## tetragonal AlPt<sub>2</sub>Mg (110) surface (P4/mmm), 10.2 Å film
HSE12s+SOC results
vacuum work function: 4.5 eV

## trigonal ZrLaSbO<sub>6</sub> (11-20) surface (P312), 5.4 Å film
HSE12s results
calculated minimum vertical band gap: 4.605 eV

## MgVN2 (R-3m), (10-10) surface, 6.7 Å film
GGA-PBEsol results
surface energy per unit area: 2.6 J/m^2

## tetragonal AlAgZr<sub>2</sub> (P4/mmm), thallium at the aluminum position, 1 in 8
vdW-DF3-opt1 results
density of electronic states g(E) within roughly 0.4 eV on either side of the Fermi level: 0.777 states/eV per atom

## monoclinic BaO<sub>6</sub>Br<sub>2</sub> (C2/c), neutral oxygen vacancy (site 1 of 3), 36-atom cell
HSE06 hybrid DFT results
calculated largest gap near E<sub>F</sub>: 4.217 eV
calculated energy separation between the highest filled and lowest empty states: 4.217 eV

## monoclinic IrScO<sub>4</sub> (001) surface (P2<sub>1</sub>/c), 10.6 Å film
HSE06 hybrid DFT results
remark: doubtful
calculated minimum vertical band gap: 0.276 eV

## tetragonal AlNi<sub>5</sub>S<sub>2</sub> (I4/mmm)
rev-vdW-DF2 results
cell volume per atom: 14 Å³ per atom

## tetragonal Al<sub>2</sub>CoFe (P4/mmm), rhodium at the cobalt position, 1 in 8
r2SCAN meta-GGA results
remark: doubtful
a-axis lattice constant: 4.084 Å
lattice constant c: 2.854 Å
average distance from the dopant site to its 8 nearest neighbors: 2.531 Å
lattice volume change on a per-atom basis: 1.109 %

## trigonal Al<sub>2</sub>Cu<sub>3</sub>Ti<sub>5</sub> (P3m1), neutral copper vacancy (site 3 of 3), 40-atom cell, from the pure elements
r²SCAN+D3(BJ) results
remark: doubtful: it includes the strain energy of another functional's geometry
formation enthalpy: 1.4 eV

## monoclinic Ag<sub>7</sub>Pt<sub>5</sub> (Pm)
GGA-PBEsol results
density of electronic states g(E) within roughly 0.4 eV on either side of the Fermi level: 0.493 states/eV per atom

## monoclinic NbYO<sub>4</sub> (010) surface (P2/c), 5.4 Å film
BLYP results
electron affinity: 2.7 eV

## Be2ZnCdSi4P8 (C2)
optB86b-vdW results
remark: doubtful: it includes the strain energy of another functional's geometry
ΔH<sub>f</sub>: -0.2 eV per atom

## orthorhombic CaO<sub>3</sub> (Aea2)
MACE-MPA-0 (machine-learned potential) results
bulk elastic modulus: 80 GPa

## Mn2Ga2Se5 (P-3m1), sheet, 2 layers
DFT-LDA results
remark: not the ground state
vacuum work function: 4.1 eV

## orthorhombic Ga<sub>5</sub>N<sub>2</sub>P<sub>3</sub> (100) surface (Imm2), 3.6 Å film
r2SCAN meta-GGA results
surface energy per unit area: 0.6 J/m^2

## AcFBrI, chlorine at the fluorine position in a sheet, 1 in 9
r2SCAN meta-GGA results
ionization energy: 7.1 eV

## monoclinic Ni<sub>2</sub>PdPtGe<sub>4</sub> (Pm)
r2SCAN meta-GGA results
cell volume per atom: 15 Å³ per atom

## orthorhombic Zn<sub>2</sub>Cd<sub>2</sub>MgS<sub>5</sub> (Imm2)
GGA-PBEsol results
m<sub>e</sub>*: 0.17 m_e

## Sr2HgP2 (Cmc21)
BEEF-vdW results
ΔH<sub>f</sub>: -0.8 eV per atom

## orthorhombic Cu<sub>7</sub>Ag<sub>3</sub> (110) surface (Pmmm), 8.1 Å film
r2SCAN meta-GGA results
remark: doubtful: the cells may differ in a second way, such as a distortion that only some of them made, so their differences needn't come from the stated change
vacuum work function: 4.6 eV

## trigonal Ru<sub>2</sub>Sr<sub>3</sub>LiO<sub>9</sub> (P-3), neutral hydrogen at an interstitial site, 45-atom cell
r2SCAN meta-GGA results
max. displacement of host atoms: 0.219 Å

## cubic AuMg<sub>7</sub> (Fm-3m), neutral oxygen at an interstitial site, 64-atom cell
OFR2 results
remark: doubtful
density of electronic states g(E) within roughly 0.4 eV on either side of the Fermi level: 0.450 states/eV per atom

## HfIr6Si4 (P-6m2), neutral Ir vacancy (12-fold site), 33-atom cell, from the pure elements
PET-OMat-S (machine-learned potential) results
formation enthalpy: 1.7 eV

## trigonal In<sub>2</sub>PSb (P3m1), sulfur at the phosphorus position, 1 in 9
HSE06 hybrid DFT results
density of electronic states g(E) within roughly 0.4 eV on either side of the Fermi level: 0.105 states/eV per atom